* Cd2ZnSe2S in Cmc21, F on Se's site, in the growth that favours it most: r2SCAN+rVV10 with HSE06 band edges E<sub>form</sub> at the VBM (q = +1) -0.20 eV, E<sub>form</sub> at the VBM (q = 0) 1.67 eV, E<sub>form</sub> at the VBM (q = -1) 3.04 eV
* β-MoGe<sub>2</sub>(110), top layer MoGe<sub>2</sub>, then MoGe<sub>2</sub>: DFT-r2SCAN Mo surface-atom displacement along the outward normal, referenced to the slab center -0.15 angstrom, Ge surface-atom displacement along the outward normal, referenced to the slab center 0.04 angstrom
* Mo0.238V0.762Si2 in P6222, random alloy: DFT-r2SCAN average Mo–Si bond length 2.61 angstrom, average V–Si bond length 2.57 angstrom
* Sc2O3, O migration by the vacancy mechanism, bixbyite, charge +2: RPA+ on HSE06's orbitals (remark: not checked against measurements) migration barrier for the third-shortest hop (2.84 Å) 0.63 eV
* CuAu-I ordered In<sub>0.5</sub>Ga<sub>0.5</sub>As, zinc–vacancy complex (Zn<sub>Ga</sub>–V<sub>In</sub>), ordered mixed crystal: DFT-HSE06 (remark: Zn_Ga–v_In(0) can rearrange into a lower defect; the host may rearrange around Zn_Ga–v_In(0); shallow levels aren't counted) equilibrium charge state over the whole gap 0 e
* triclinic C<sub>8</sub>H<sub>24</sub>Cu<sub>5</sub>N<sub>34</sub> in #2: r2SCAN+rVV10 layer thickness between outermost atomic planes 11.31 angstrom, bulk layer spacing d 10.22 angstrom, closest atomic contact between neighboring layers 2.34 angstrom
* trigonal ordered HgTe<sub>0.2</sub>Se<sub>0.8</sub>(10-11) in #156, top layer Se, then Hg, Se and Hg: r2SCAN+rVV10 work function Φ 4.62 eV
* ZnS, He migration by the interstitial mechanism, zinc-blende, charge 0: CCSD(T) embedded in RPA+ (remark: this method missed its lab check) migration energy for three-dimensional diffusion 0.72 eV
* olivine-type Mg<sub>2</sub>SiS<sub>4</sub>, excess electron self-trapped as a small polaron: DFT-r2SCAN (remark: no self-trapped carrier was found) self-trapping energy E<sub>ST</sub> 0.00 eV
* orthorhombic AgAsS(100) in #62, top layer Ag, then S: DFT-r2SCAN surface energy γ 0.29 J m⁻²
* Ba6Hf5S16 in I4/mmm, (001) surface, ending in S over Ba, from the bulk band edges: DFT-HSE06 ionization potential 4.56 eV
* Heusler BiPd<sub>2</sub>Y(111), top layer half a plane of Bi, then Pd: DFT-r2SCAN work function Φ 4.48 eV
* 2H-AlN, scandium–nitrogen complex (Sc<sub>Al</sub>–N<sub>i</sub>): DFT-HSE06 (remark: shallow levels aren't counted) highest charge state in which the defect is stable 2 e, lower limit of the stable charge-state range -3 e
* CaSrO (49.2% Ca) in #225, random mixed crystal: DFT-r2SCAN average Ca–O bond length 2.45 angstrom, average Sr–O bond length 2.53 angstrom
* smirnite (Bi<sub>2</sub>O<sub>5</sub>Te), neutral tellurium vacancy, Te-rich limit: r2SCAN+rVV10 energy of formation with atoms fixed at their unrelaxed positions 9.18 eV, Δμ<sub>tot</sub> 2 μ_B
* rhombohedral Ca<sub>8</sub>AsP<sub>3</sub>I<sub>4</sub> in #166, carbon substituting for phosphorus, in the growth environment that most promotes this defect: r2SCAN+rVV10 with HSE06 band edges E<sub>form</sub> at the VBM (q = +1) 1.20 eV, E<sub>form</sub> at the VBM (q = 0) 1.57 eV, E<sub>form</sub> at the VBM (q = -1) 2.73 eV